DFT results

Calculations on a Cl atom (bonded to Mo; one of 4 alike) of intact adsorbed MoOCl4 on am-SiO2 with a surface OH concentration of 4.1 per nm² (adsorbate coverage of 0.69 per nm²) with PBEsol ΔSCF on r²SCAN+rVV10 geometries (remark: not checked against measurements; one small patch, and a learned potential made the glass; the surface is metastable, as it has a lower form) yield a core-level Cl 2p3/2 binding-energy shift (relative to Cl bonded to Mo in gaseous MoOCl4) of -1.05 eV.